Simulation summary

When a freestanding HfO2 membrane with (111) faces and 5 cation layers, derived from the monoclinic P21/c polymorph (with 4 adsorbed HF per face in a 49 Å² surface unit cell) is calculated with r2SCAN+rVV10 (remark: not checked against measurements), the surface energy (mean of both faces, relative to the crystal and free HF at 0 K) is -0.84 J m⁻², the relative energy (references: bulk monoclinic P21/c and free HF, 0 K) is -254.0 meV per cation and the ΔE_ads per HF vs. the bare slab (exothermic if negative) is -1.947 eV.
When a freestanding ZrO2 membrane with (110) faces and 5 cation layers, derived from the monoclinic P21/c polymorph (unpassivated) is calculated with one-shot HSE06 on r2SCAN+rVV10 orbitals and geometries (remark: not checked against measurements), the surface energy (mean of both faces) is 1.59 J m⁻² and the E − E(bulk monoclinic P21/c) is 764.7 meV per cation.
We ran r2SCAN on r2SCAN+rVV10 geometries on a freestanding Hf0.5Zr0.5O2 membrane with (-101) faces and 8 cation layers, derived from the monoclinic P21/c polymorph (Hf and Zr occupying alternate planes, relaxed in-plane cell vectors, as-cleaved areas used, adsorbate-free) (remark: not checked against measurements) and found that its surface energy (mean of both faces) is 1.48 J m⁻², its E − E(bulk monoclinic P21/c) is 404.7 meV per cation and its size of the vacuum-level shift from one face to the other is 0.00 eV.